We ran r2SCAN+rVV10 shifted to the HSE06 gap on nitronium nitrate (N2O5) [P63/mmc] and found that its onset of direct absorption at 1 per μm is 3.50 eV, its computed onset above band gap is 0.33 eV, its onset of direct absorption at 10 per μm is 3.61 eV, its direct absorption at 589 nm is 0.00 per μm and its efficiency of an ideal solar cell 0.5 μm thick by direct absorption is 1.2 %.
We ran r2SCAN+rVV10 on AgTe2Se3 [I4/mmm] and found that its states at the Fermi level per eV per atom of its element (Ag 4d) is 0.22, its states at the Fermi level per eV per atom of its element (Te 5s) is 0.018, its states at the Fermi level per eV per atom of its element (Te 5p) is 0.45 and its states at the Fermi level per eV per atom of its element (Se 4p) is 0.46.